Computed values

barium vanadium fluoride (BaVF6) (R-3m, #166) by hybrid DFT (HSE06) => lattice constant a 7.442 Å, lattice constant c 7.177 Å, density 4.374 g/cm³, mean distance to the nearest neighbour 1.959 Å, shortest distance between two atoms 1.837 Å
hafnium tin platinum selenide (HfSnPtSe6) (Cm, #8), 2D sheet, layer number N = 1 by HSE06+D3 => cleavage energy 0.25 J/m²
barium palladium germanide (BaPd2Ge) (P6_3/mmc, #194), (11-20)-oriented surface, 10.9 Å thick layer by PET-OMat-S (machine-learned potential) => surface energy 0.70 J/m²
lead iron bismuth oxide (Pb2FeBiO6) (C2/m, #12), (010)-oriented surface, 11.3 Å thick layer by hybrid DFT (HSE06) (remark: not the ground state) => theoretical band gap 1.29 eV
Cd5ZnS3Se3 (R3, #146), arsenic dopant on a selenium site (site 3 of 3), 1 out of 12 by DFT (r2SCAN) => lattice constant a 7.222 Å, lattice constant c 20.67 Å, mean distance from the doped site to its 4 nearest neighbours 2.575 Å, change in volume per atom -0.069 %
barium copper oxide (Ba2CuO3) (Immm, #71), arsenic dopant on a copper site, 1 out of 5 by hybrid DFT (HSE06) => substitution energy -1.96 eV
yttrium scandium aluminum nitride (Y3Sc2AlN6) (C2/m, #12), (010)-oriented surface, 9.8 Å thick layer by DFT (PBEsol) => surface energy 2.28 J/m²
SrScCuTe3 (P21/m), (010) surface, 10.5 Å film by HSEsol (remark: doubtful: it includes the strain energy of another functional's geometry) => surface energy 0.63 J/m²
intermetallic PdNiAuIn2 (P3m1, #156) by DFT (LDA) => density of states within about 0.4 eV of the Fermi level 0.473 states/eV per atom
RuNi3Si8 (Fmmm), neutral Ni vacancy (site 2 of 2), 24-atom cell by DFT (r2SCAN) => mean outward shift of the defect site's first shell of neighbours -0.071 Å, largest shift of a host atom 0.123 Å
tantalum germanide (Ta10Ge7) (P-31m, #162) by DFT (PBEsol) => lowest optical phonon at the zone centre (negative if imaginary) 79.38 cm⁻¹
intermetallic Ba2Ca3Ag2 (C2/m, #12) by DFT (r2SCAN) => volume 38.8 Å³ per atom